Simulation summary

BaLa4Cu4FeO13 (space group #83) by r²SCAN → formation energy -2.39 eV per atom
Gd3NbO7 (space group Cmcm) by r²SCAN → formation energy -3.56 eV per atom